Q: What does PBEsol+DMFT give for Mg3Sc2Ru in P4/mmm, no. 123?
A: The theoretical band gap Eg is 0.0 eV.